DFT results

Pt(110)/ZnGeP₂(110) Schottky contact; r2SCAN+rVV10 with HSE06 band edges (remark: this method failed a lab check: a barrier's change between two metals on one substrate); electron barrier height 1.01 eV; hole barrier height 0.862 eV
Cr(110)/In₂O₃(110) (bixbyite structure); r2SCAN+rVV10; interlayer distance at the interface 1.11 Å
tetragonal BaTiO₃(110) with a Cu₃VSe₄(110) overlayer, fit 2; r2SCAN+rVV10; work of separation W_sep 0.862 J m⁻²; shortest nearest-neighbor distance across the interface 1.90 Å; interface dipole 0.314 eV
HfSiS(001)/ZnTiO₃(101̄4) Schottky contact; r2SCAN+rVV10 with HSE06 band edges (remark: this method failed a lab check: a barrier's change between two metals on one substrate); electron barrier height 0.980 eV; hole barrier height 3.78 eV
Mg₂Ge(110) with a BaB₂Se₆(001) overlayer; r2SCAN+rVV10; work of separation W_sep 0.866 J m⁻²; shortest nearest-neighbor distance across the interface 2.41 Å; interface dipole 0.955 eV
rhombohedral Np₂Ru₃Si in R3̄m; r2SCAN meta-GGA; mass density 13.09 g cm⁻³; energy relative to competing phases -58 meV per atom; atomization energy per atom 5.96 eV atom⁻¹; density of states at the Fermi level 0.95 per eV per atom
orthorhombic Cu₂SnTe₃ in Imm2; r2SCAN+rVV10; shear modulus G 23 GPa; E-modulus 61 GPa
a-SiO₂/(Li,Ti)Ox/a-HfO₂ (Li:Ti = 75:25 in the interlayer); r2SCAN meta-GGA (remark: a learned potential made the glass); ΔVth -0.715 V; added thickness 1.28 Å; excess energy per cation over the crystalline oxide -0.527 eV
Fm-3m Pt(100) on P4/nmm LaSF(001); r2SCAN+rVV10 with HSE06 band edges (remark: this method failed a lab check: a barrier's change between two metals on one substrate); electron barrier height 0.0236 eV; hole barrier height 2.33 eV
Pt(110)/Na₂S(110) Schottky contact, fit 3; r2SCAN+rVV10 with HSE06 band edges (remark: this method failed a lab check: a barrier's change between two metals on one substrate); electron barrier height 0.885 eV; hole barrier height 2.70 eV
HoTl(110) with a hexagonal NbN(101̄0) overlayer; r2SCAN+rVV10; work of separation W_sep 2.37 J m⁻²; shortest nearest-neighbor distance across the interface 2.20 Å; contact potential Vc 1.58 eV
orthorhombic SrTa₂Sb₂O₉ in Fmm2; HSE06 hybrid DFT; calculated min. direct gap 3.40 eV; calculated band gap with SOC 3.02 eV
SrSe(100) with a Sr₃SiO₅(101) overlayer; r2SCAN+rVV10; work of separation W_sep 0.816 J m⁻²; shortest nearest-neighbor distance across the interface 2.35 Å; interface dipole -0.277 eV
VIr₃(111) with a Ru(0001) overlayer; r2SCAN+rVV10; work of separation W_sep 6.23 J m⁻²; shortest nearest-neighbor distance across the interface 2.64 Å; contact potential Vc -0.330 eV
Mn6GeSi in P4/mmm, (100) surface; r2SCAN meta-GGA; surface energy 1.88 J m⁻²
Bi₂Te₃(0001) with a Sb(0001) overlayer; r2SCAN+rVV10; shortest nearest-neighbor distance across the interface 3.58 Å; interface dipole -0.0171 eV